Calculated properties

trigonal TaNbAgS4 (P3m1) was studied in MS-PBEl, where its average DOS within approximately ±0.2 eV of the Fermi level equals 0.392 states/eV per atom.
the (10-10) trigonal PdPtSb2 surface (P-3m1) (film thickness 10.7 Å) was studied in v2-sregTM (remark: doubtful), where its average DOS within approximately ±0.2 eV of the Fermi level equals 0.529 states/eV per atom.
Within hybrid DFT (HSE06), the (110) orthorhombic AuGa surface (Pnma) (film thickness 9.3 Å) (remark: doubtful) is found to have an average DOS within approximately ±0.2 eV of the Fermi level of 0.216 states/eV per atom.
the (010) orthorhombic In8GaBi2 surface (Immm) (film thickness 8.0 Å) was studied in DFT (PBEsol) (remark: doubtful), where its average DOS within approximately ±0.2 eV of the Fermi level equals 0.419 states/eV per atom.
the (001) tetragonal PtCu4 surface (I4/m) (film thickness 5.5 Å) was studied in SOGGA, where its average DOS within approximately ±0.2 eV of the Fermi level equals 0.370 states/eV per atom.
Within hybrid DFT (HSE06), a (110)-oriented slab of Zr2NbAg (with a thickness of about 7 Å) is found to have an average DOS within approximately ±0.2 eV of the Fermi level of 1.080 states/eV per atom.
tetragonal LaRuIrP2 (P4/nmm) was studied in vdW-DF-C09, where its average DOS within approximately ±0.2 eV of the Fermi level equals 0.355 states/eV per atom.
monoclinic Ni3AgSn3 (Cm) was studied in hybrid DFT (HSE06), where its average DOS within approximately ±0.2 eV of the Fermi level equals 0.360 states/eV per atom.
Within hybrid DFT (HSE06), the (10-10) rhombohedral Mg2Ga surface (R32) (film thickness 9.2 Å) is found to have an average DOS within approximately ±0.2 eV of the Fermi level of 0.337 states/eV per atom.
The (10-11) surface of Cu2SnP2 (P-3m1) (8.8 Å film) was studied in DFT (PBEsol), where its average DOS within approximately ±0.2 eV of the Fermi level equals 0.439 states/eV per atom.
Within r2SCAN+SOC, orthorhombic Sr2IrAuIn4 (Amm2) is found to have an average DOS within approximately ±0.2 eV of the Fermi level of 0.474 states/eV per atom.
the (0001) rhombohedral Co3Al4 surface (R-3m) (film thickness 19.2 Å) was studied in DFT-LDA, where its average DOS within approximately ±0.2 eV of the Fermi level equals 0.671 states/eV per atom.
Within DFT (PBEsol), the (001) surface of EuIrSn2 (Cmcm) (7.5 Å film) (remark: doubtful) is found to have an average DOS within approximately ±0.2 eV of the Fermi level of 1.252 states/eV per atom.
A (110)-oriented slab of MgScZr2 (with a thickness of about 9 Å) was studied in vdW-DF2, where its average DOS within approximately ±0.2 eV of the Fermi level equals 1.401 states/eV per atom.
the (101) tetragonal Ta2W3 surface (P4/mmm) (film thickness 12.5 Å) was studied in HSE12, where its average DOS within approximately ±0.2 eV of the Fermi level equals 0.529 states/eV per atom.
the (10-10) trigonal MgPd3Cu2 surface (P-3m1) (film thickness 11.1 Å) was studied in DFT-LDA, where its average DOS within approximately ±0.2 eV of the Fermi level equals 0.265 states/eV per atom.
CeSi2 (I41/amd) was studied in DFT (r2SCAN), where its average DOS within approximately ±0.2 eV of the Fermi level equals 1.488 states/eV per atom.
Within DFT (r2SCAN), PtAg3 (I4/mmm) is found to have an average DOS within approximately ±0.2 eV of the Fermi level of 0.268 states/eV per atom and an average electron speed at the Fermi level of 10.09 10⁵ m/s.
the (101) tetragonal CaTaGe surface (P4/nmm) (film thickness 3.6 Å) was studied in DFT (PBEsol), where its average DOS within approximately ±0.2 eV of the Fermi level equals 0.993 states/eV per atom.
The (11-20) surface of VTi3C3N (R3m) (4.5 Å film) was studied in DFT-LDA, where its average DOS within approximately ±0.2 eV of the Fermi level equals 0.482 states/eV per atom.
A (010)-oriented slab of BaSr2FeO5 (ca. 12 Å thick, in the ordered crystal's own setting) was studied in hybrid DFT (HSE06) (remark: doubtful), where its average DOS within approximately ±0.2 eV of the Fermi level equals 0.033 states/eV per atom and its spin polarization around the Fermi energy equals 100 %.
Within DFT (r2SCAN), the (10-10) hexagonal La3IrNi2Zn3 surface (P-62m) (film thickness 12.3 Å) is found to have an average DOS within approximately ±0.2 eV of the Fermi level of 0.694 states/eV per atom.
Within HISS, a (001)-oriented slab of Zr3Se4 (~12 Å thick, outermost Se replaced by Te) is found to have an average DOS within approximately ±0.2 eV of the Fermi level of 0.243 states/eV per atom.
Within hybrid DFT (HSE06), the (010) surface of Y3Sc7 (C2/m) (7.0 Å film) is found to have an average DOS within approximately ±0.2 eV of the Fermi level of 1.427 states/eV per atom.